Computed values

atomic F adsorbed on α-cristobalite SiO2(101) with 4.9 NH2 per nm², coverage 0.61 per nm², reacted: HF (with H from the surface, unbound)
functional: HSE06-D3//r2SCAN+rVV10
remark: not checked against measurements; the surface is metastable, as it has a lower form; other products may be lower
reactive adsorption energy from the gas (negative if exothermic): -1.63 eV

acetylacetone (enol) adsorbed on bare α-Al2O3(0001), coverage 0.73 per nm², reacted: split into C5H7O2 (on Al) and H (on O), 1 O-H bond opened
functional: ωB97M-V//r2SCAN+rVV10
remark: other products may be lower
reactive adsorption energy from the gas (negative if exothermic): -3.16 eV